InGa5 [P4/mmm] was studied in r2SCAN, where its zz component of the In electric-field-gradient tensor in its principal axis system equals 2.72 ×10²¹ V/m², its quadrupole asymmetry parameter for indium equals 0.00, its modulus of the indium nuclear quadrupole coupling e²Qq/h equals 50.7 MHz and its position of the highest-frequency peak in the indium NQR spectrum equals 8.45 MHz. B6 O12 Ra2 Yb1 [No. 148] was studied in r2SCAN, where its volume per atom equals 13.0 Å³/atom. C9H4N3OSTl [No. 14] was studied in r²SCAN+rVV10, where its splitting of the top two valence bands equals 0.00 eV. Within r²SCAN+U, Sr6CaMn4O13 [P21] is found to have a m_e* (DOS) of 10 m_e, an effective density of states in the conduction band at 300 K of 8.4e+20 per cm³, an energy of the next same-spin conduction band above the lowest conduction band of 0.06 eV, a m_h* of 35 m_e, a valence-band density-of-states effective mass of 13 m_e and a VB effective density of states at 300 K of 1.2e+21 per cm³. Br6 In1 Li2 Sb1 [No. 148] was studied in r²SCAN+rVV10, where its theoretical E_gap equals 2.06 eV. Within r2SCAN, Ag1 Au1 N2 Zr4 [No. 38] is found to have a width of the photon-energy range with hyperbolic dispersion of 0.00 eV and a mean ε2 over 800–2500 nm (interband only, no Drude term) of 35. Within r2SCAN, Ga1 Mn1 Pd1 Ru1 [No. 216] is found to have a N(E_F) of 0.54 per eV per atom. Cr1 Mn2 O4 [No. 2] was studied in r²SCAN+U, where its E_above_hull equals 12 meV per atom and its volumetric mass density equals 4.89 g/cm^3. Cu2 Pr1 Sn2 [No. 129] was studied in r2SCAN, where its volume per atom equals 21.1 Å³/atom. Within r²SCAN+rVV10, BaAgTe2S4 [I-42m] is found to have a nearest-neighbour Ag–S distance of 2.56 Å, a nearest-neighbour Te–S distance of 2.64 Å and a nearest-neighbour Ba–S distance of 3.23 Å. Cl2 Co1 K2 N2 O4 [No. 2] was studied in r²SCAN+U, where its electron effective mass m_e* at 5° from a equals 8.9 m_e and its effective electron mass m*_e (∥ [01−1]) equals 29 m_e. Al1 Au3 Sr4 [No. 25] was studied in r2SCAN, where its reflectance at 450 nm equals 39 %, its reflectance at 550 nm equals 48 %, its reflectance at 633 nm equals 61 % and its reflectance at 650 nm equals 62 %.